Computed values

Task: estimate the PBEsol result for Ti$_{2}$Mo$_{8}$AlNi (space group P$\bar{1}$) (P = 6 GPa).
Answer: calculated bandgap 0.00 eV